First-principles data

HSE12s+SOC predicts that PbSi3CGe3 (space group R3m) has an average volume per atom of 20.4 Å3/atom.
PBEsol+SOC gives calcium thioaluminate (space group I422) an average volume per atom of 21.2 Å3/atom.
SevenNet-l3i5 (machine-learned potential) gives Sn2PbO6 (space group Cm) an average volume per atom of 14.0 Å3/atom.
DFT-PBEsol gives VTaSiC3 (space group P3m1) an average volume per atom of 11.8 Å3/atom.